DFT results

Crystal	Case	Method	Remark	(3+/2+) triple donor level above the valence band [eV]	(3+/2+) triple donor level below the conduction band [eV]	(2+/+) double donor level above the valence band [eV]	(2+/+) double donor level below the conduction band [eV]
spinel Y2MgS4	Y interstitial	HSE06	further charges may be stable	2.17	0.61	2.51	0.27